Simulation summary

Compound & Space group & Case & Method & Remark & Result & expt. \\
\hline
Ca2GaSbN4 & P21 & - & DFT-r2SCAN & - & magnetization M 0.00 μB/atom & - \\
cubic CsK₂Sb & - & - & r²SCAN+rVV10 & - & crystal density 3.54 g/cm³; ΔE vs. competing phases -33 meV per atom; cohesive energy (E_coh) 1.95 eV atom⁻¹ & - \\
triclinic AgCoF₆ & P1̄ & - & r²SCAN+U & - & volume 12.3 A^3/atom & - \\
ye'elimite (Ca₄Al₆O₁₂(SO₄)) & I4̄3m & (321) face & DFT-r2SCAN & may be polar & E_surf 1.27 J/m^2 & - \\
rhombohedral Bi₂Te₃ & - & - & DFT-HSE06 & - & theoretical minimum direct energy gap 0.86 eV; theoretical energy gap including spin-orbit interaction 0.08 eV & smallest direct gap = 0.18 eV, band gap = 0.13 eV (tetradymite-type, 300 K) \\
chalcopyrite CuGaTe₂ & - & - & GW (G0W0@HSE06) & - & theoretical VBM–CBM gap 1.48 eV & band gap = 1.23 eV (chalcopyrite) \\
triclinic InSbO₄·H₂O & P1̄ & - & DFT-HSE06 & - & theoretical minimum direct energy gap 3.32 eV & - \\
monoclinic GaNb₃O₉ & C2/c & - & DFT-r2SCAN & - & E_form -2.58 eV atom⁻¹ & - \\
hexagonal Mn₃N & P6₃22 & (112̄2) face & DFT-r2SCAN & - & workfunction 3.67 eV & - \\
orthorhombic NiSO₄ & Cmcm & - & r²SCAN+U & - & shear modulus of elasticity 59 GPa; Young's modulus E 146 GPa & - \\
Fe6Ge5 & C2/m & - & DFT-r2SCAN & - & crystal density 7.99 g/cm³; ΔE vs. competing phases 102 meV per atom; cohesive energy (E_coh) 4.26 eV atom⁻¹; Fermi-level density of states 0.39 per eV per atom & - \\
LiAgO2 & P21/c & - & DFT-r2SCAN & - & shear modulus of elasticity 30 GPa; Young's modulus E 79 GPa & - \\
tetragonal Tb₅GeSi₂ & I4/mcm & spin-unpolarized & DFT-r2SCAN & - & crystal density 7.86 g/cm³; Fermi-level density of states 1.165 per eV per atom & - \\
orthorhombic TiGeO₄ & Cmmm & - & DFT-HSE06 & - & theoretical VBM–CBM gap 2.90 eV & - \\
triclinic Cu₄Mo₅O₁₇ & P1̄ & - & DFT-HSE06 & - & theoretical minimum direct energy gap 1.70 eV & - \\
K2SrBe2F8 & R-3m & - & DFT-HSE06 & - & theoretical VBM–CBM gap 9.69 eV & - \\
TaNbO4 & P21 & - & DFT-r2SCAN & - & shear modulus of elasticity 88 GPa; Young's modulus E 236 GPa & - \\
Y2V2O7 & Fd-3m & - & DFT-r2SCAN & - & magnetization M 0.18 μB/atom & - \\
orthorhombic CrOF & Pmn2₁ & - & r²SCAN+U+rVV10 & - & bulk elastic modulus 178 GPa & - \\
orthorhombic Ba₂AgO₃ & Immm & - & DFT-HSE06 & - & E_form -1.80 eV atom⁻¹ & - \\
monoclinic CaLaMgSbO₆ & Pc & spin-unpolarized & DFT-r2SCAN & - & E_form -2.87 eV atom⁻¹ & - \\
CeY4S7 & Cm & - & DFT-r2SCAN & - & shear modulus of elasticity 38.1 GPa; Young's modulus E 98 GPa & - \\
monoclinic Ca₂LaTaO₆ & Pc & - & the RPA on formation and cohesion (on r²SCAN's orbitals) & - & RPA energy of formation ΔE_f -3.41 eV atom⁻¹ & - \\
ilmenite-type LiAsO3 & R-3 & (0001) surface & r²SCAN+rVV10 & - & E_vac − E_VBM 6.71 eV & - \\